Calculated properties

AgMg$_{2}$GaS$_{4}$ [Pmn2$_{1}$] by r²SCAN+rVV10 => magnetization M 0.00 Bohr magnetons per atom
Ca2NiAlO5 [Ima2] by DFT-r2SCAN => magnetization M 0.11 Bohr magnetons per atom
Gd$_{2}$W$_{2}$O$_{9}$ [P2$_{1}$/c] by DFT-r2SCAN (remark: the magnetic order is undecided) => magnetization M 0.00 Bohr magnetons per atom
beta-RuP$_{4}$ [P$\bar{1}$] by DFT-r2SCAN => magnetization M 0.00 Bohr magnetons per atom
Zn$_{3}$GaAlO$_{6}$ [R3m] by DFT-r2SCAN => magnetization M 0.00 Bohr magnetons per atom
HfSi2O6 [P42/mnm] by DFT-r2SCAN => magnetization M 0.00 Bohr magnetons per atom
Zr$_{2}$MoRu [Fm$\bar{3}$m] by DFT-r2SCAN => magnetization M 0.00 Bohr magnetons per atom
NiSeO$_{4}$ [Cmcm] by DFT-r2SCAN => magnetization M 0.00 Bohr magnetons per atom
Mg2Ge2AsP3 [C2] by DFT-HSE06 => magnetization M 0.00 Bohr magnetons per atom
Ag$_{2}$HgGeSe$_{4}$ [I$\bar{4}$] by DFT-HSE06 => magnetization M 0.00 Bohr magnetons per atom
VTcAl [I4mm] by DFT-r2SCAN => magnetization M 0.00 Bohr magnetons per atom
Ti$_{4}$V$_{3}$ [R$\bar{3}$m] by DFT-r2SCAN => magnetization M 0.00 Bohr magnetons per atom
CaAu$_{2}$Zn$_{3}$ [P6/mmm] by DFT-r2SCAN => magnetization M 0.00 Bohr magnetons per atom
CsPO2S [P-1] by r²SCAN+rVV10 => magnetization M 0.00 Bohr magnetons per atom
cubic Mg$_{2}$Sn by DFT-r2SCAN => magnetization M 0.00 Bohr magnetons per atom
RbInMo$_{2}$O$_{8}$ [P$\bar{3}$m1] by DFT-r2SCAN => magnetization M 0.00 Bohr magnetons per atom